PBEsol ΔSCF on r2SCAN+rVV10 geometries run on clean Ir(111) surface, surface Ir atom (bonded to 9 Ir, and to I of the adsorbate; level with the adsorbate-free surface's top heavy atom; one of 6 alike) beside reacted SiH2I2 (split into SiH (on Ir), H (on Ir) and 2 × I (on Ir)), adsorbate coverage of 0.98 per nm² (remark: its lab check passed, but had no case like this; other products may be lower) finished: Ir 4f7/2 BE (vs. EF, one-point calibration to experiment) = 60.47 eV, ΔEB(Ir 4f7/2) relative to the substrate line = -0.34 eV